Computed values

crystal; space group; theory; cell volume per atom [Å³/atom]
gold tin antimonide AuSnSb; F-43m; optB88-vdW; 27
CaHfIr intermetallic; P4/nmm; r2SCAN; 24